Calculated properties

At the HSE06 level, the (001) surface plane of cementite-type Cr3C (4.5 Å slab) shows a density of states N(E) averaged over approximately E_F ± 0.2 eV of 0.339 states/eV per atom.